Computed values

a-SiO2 with a surface OH coverage of 4.1 per nm², bis(1-dimethylamino-2-propoxo)nickel adsorbed on a full inhibitor layer of (dimethylamino)trimethylsilane (bound by SiMe3(NMe2) + H* → SiC3H9* + C2H7N; 2.8 per nm²), 1.45 nm² cell by HSE06-D3(BJ)//r²SCAN+rVV10 (remark: not checked against measurements; crowded by its periodic images; one patch of a glass that a learned potential made; the slab has a lower form) -> molecular ΔE_ads (negative for binding) -0.68 eV
bare W(110), MoOCl4 adsorbed on a full inhibitor layer of butanethiol (bound by BuSH → C4H9S* + ½ H2; 6.1 per nm²), 1.48 nm² cell by rev-vdW-DF2//r²SCAN+rVV10 (remark: not checked against measurements; the adsorbed precursor is ionized, so this holds only at about one per cell) -> molecular ΔE_ads (negative for binding) -1.55 eV
OH-terminated monoclinic HfO2(-111) (2.3 terminal and 2.3 bridging OH nm⁻²), reaction O-H* + MoF6 → O-MoF5* + HF (with that O pulled off the surface), 1.31 nm² cell, gas at 10 Pa by transition-state theory on r²SCAN+rVV10 (remark: this method missed its lab check on sticking probabilities; a lower path may exist; includes a rearrangement of the surface; the adsorbed and transition states count from slightly different forms of the surface; the adsorbed molecule has a nearly broken bond; with estimated vibrations) -> log10 of the net rate per site in s⁻¹ at 150 °C, for this reaction in the absence of competing ones 4.2, log10 of the net rate per site in s⁻¹ at 250 °C, for this reaction in the absence of competing ones 4.2, log10 of the net rate per site in s⁻¹ at 350 °C, for this reaction in the absence of competing ones 4.2, log10 of the net rate per site in s⁻¹ at 450 °C, for this reaction in the absence of competing ones 4.1
clean TiN(100), reaction RuCpEt(CO)2 → Ru(C5H5)(CO)2* + Et* (RuCpEt(CO)2 = dicarbonyl(cyclopentadienyl)(ethyl)ruthenium) at a full inhibitor layer of aniline (bound by aniline → C6H6N* + ½ H2; 4.5 per nm²), 1.78 nm² cell, gas at 10 Pa by transition-state theory on r²SCAN+rVV10 (remark: not checked against measurements; from a constrained structure, not a true saddle; the final products' energy is unknown; the inhibitors move aside, over an unknown barrier; with estimated vibrations) -> log10 of the net rate per site in s⁻¹ at 150 °C, for this reaction in the absence of competing ones -46.7, log10 of the net rate per site in s⁻¹ at 250 °C, for this reaction in the absence of competing ones -37.9, log10 of the net rate per site in s⁻¹ at 350 °C, for this reaction in the absence of competing ones -31.8
Ru (0001), bare, reaction Ru(EtCp)2 → C14H17Ru* + H* (by C-H scission; Ru(EtCp)2 = bis(ethylcyclopentadienyl)ruthenium) at a full inhibitor layer of (diethylamino)trimethylsilane (bound by SiMe3(NEt2) → SiC7H18N* + ½ H2; 1.9 per nm²), less one molecule per cell,, 1.57 nm² cell by r²SCAN+rVV10 (remark: not checked against measurements; the inhibitors move aside, over an unknown barrier) -> reaction energy from the separated reactants to the adsorbed products -2.36 eV
Cu (111), bare, Si2Cl6 adsorbed on a full inhibitor layer of aniline (bound by aniline → C6H6N* + ½ H2; 5.4 per nm²), less one molecule per cell,, 1.48 nm² cell, gas at 10 Pa by transition-state theory on optB88-vdW//r²SCAN+rVV10 (remark: not checked against measurements; with estimated vibrations) -> log₁₀ of the equilibrium fractional surface coverage of the undissociated molecule at 400 °C, reactions excluded -10.0
wurtzite CoO(0001) with 5.7 bridging OH per nm² (a model of cobalt's native oxide), carrying the product of Mo(CO)6 → Mo(CO)5* + CO, reaction Mo(CO)5* + H2 → Mo(CO)4(H2)* + CO, 1.40 nm² cell, gas at 10 Pa by transition-state theory on optB88-vdW//r²SCAN+rVV10 (remark: not checked against measurements; a lower path may exist; the ligand could probably leave far faster unaided; this method nearly closes the oxide's gap) -> log10 of the net rate per site in s⁻¹ at 150 °C, for this reaction in the absence of competing ones -7.3, log10 of the net rate per site in s⁻¹ at 250 °C, for this reaction in the absence of competing ones -4.7, log10 of the net rate per site in s⁻¹ at 350 °C, for this reaction in the absence of competing ones -2.9, log10 of the net rate per site in s⁻¹ at 450 °C, for this reaction in the absence of competing ones -1.6
amorphous Si3N4, surface groups: 4.3 NH2/nm² + 4.3 NH/nm², reaction Ir(MeCp)(chd) → Ir(MeCp)* + chd (Ir(MeCp)(chd) = (1,3-cyclohexadiene)(methylcyclopentadienyl)iridium), 1.16 nm² cell by HSE06-D3(BJ)//r²SCAN+rVV10 (remark: r2SCAN+rVV10 missed its lab check on barriers; a higher saddle may lie on the way; a lower path may exist; its edge-sharing tetrahedra may be unusually reactive; one patch of a glass that a learned potential made; the saddle covers only part of the step; the slab has a lower form) -> activation barrier from the adsorbed state 3.32 eV, ETS relative to the separated reactants 2.26 eV